Simulation summary

monoclinic Sn₃IrS₈ (space group C2/m), 193Ir Mössbauer spectroscopy by r2SCAN+rVV10 -> quadrupole splitting (Ir) 1.17 mm/s, field gradient Vzz (Ir) 7.38 ×10²¹ V/m², field gradient's asymmetry (Ir) 0.42
tetragonal MnRhAu₂ (space group P4/mmm), 197Au Mössbauer spectroscopy by r2SCAN -> quadrupole splitting (Au) 1.27 mm/s, field gradient Vzz (Au) 11.9 ×10²¹ V/m², field gradient's asymmetry (Au) 0.16
trigonal AgAuNb₂S₄ (space group P3̄m1), 197Au Mössbauer spectroscopy by r2SCAN -> quadrupole splitting (Au) -4.32 mm/s, field gradient Vzz (Au) -40.7 ×10²¹ V/m², field gradient's asymmetry (Au) 0.00
monoclinic Y₆AuTe₅ (space group C2/m), 197Au Mössbauer spectroscopy by r2SCAN+rVV10 -> quadrupole splitting (Au) 0.54 mm/s, field gradient Vzz (Au) 4.77 ×10²¹ V/m², field gradient's asymmetry (Au) 0.67
NdAu2Si2 (space group I4/mmm), 197Au Mössbauer spectrum by r2SCAN -> quadrupole splitting (Au) -1.27 mm/s, field gradient Vzz (Au) -11.9 ×10²¹ V/m², field gradient's asymmetry (Au) 0.00
triclinic CuAuSn₃ (space group P1̄), 197Au Mössbauer spectroscopy by r2SCAN -> quadrupole splitting (Au) -0.65 mm/s, field gradient Vzz (Au) -6.11 ×10²¹ V/m², field gradient's asymmetry (Au) 0.23
rhombohedral CuAu₆Zn₈ (space group R3̄), 197Au Mössbauer spectroscopy by r2SCAN -> quadrupole splitting (Au) -0.61 mm/s, field gradient Vzz (Au) -5.59 ×10²¹ V/m², field gradient's asymmetry (Au) 0.46
monoclinic Sr₃NiAu (space group C2/m), 197Au Mössbauer spectroscopy by r2SCAN -> quadrupole splitting (Au) -0.62 mm/s, field gradient Vzz (Au) -5.75 ×10²¹ V/m², field gradient's asymmetry (Au) 0.26